| Formula | Symmetry | Case | Method | Remark | Result |
|---|---|---|---|---|---|
| MgNiO3 (magnesium nickel oxide) | No. 148 | (0001) facet, 13.5 Å thick | DFT (PBEsol) | - | CBM depth below vacuum 6.39 eV |
| Be2Zn3SSe4 | No. 119 | neutral antisite Zn on the S sublattice (Zn_S), 50-atom host supercell, chemical potentials taken from the elemental phases | r2SCAN+rVV10 | - | formation energy 5.49 eV |
| V5Al2 intermetallic | No. 12 | (100) facet, 9.1 Å thick | hybrid DFT (HSE06) | - | average DOS within approximately ±0.2 eV of the Fermi level 0.556 states/eV per atom |
| Sc4CoNi3 intermetallic | No. 123 | (110) facet, 11.0 Å thick | hybrid DFT (HSE06) | doubtful: it includes the strain energy of another functional's geometry | specific surface energy 1.54 J/m^2 |
| HfNb11 | Cmmm | - | HSE12s | - | theoretical band gap 0.00 eV |
| SnGe3C4 | Cm | - | hybrid DFT (HSE06) | doubtful: it includes the strain energy of another functional's geometry | mixing energy relative to GeC and SnC in the Cmmm structure 32.73 meV per atom |
| MgCd2Zn2Se5 | R3m | (11-20) surface, 8.3 Å film | HSE03 | - | ionization potential 6.27 eV |
| TiSnSe4 (titanium tin selenide) | No. 164 | Ga on the Sn site (Ga_Sn), 1 of 8 replaced | optB88-vdW | doubtful: it includes the strain energy of another functional's geometry | ΔE_sub -0.01 eV |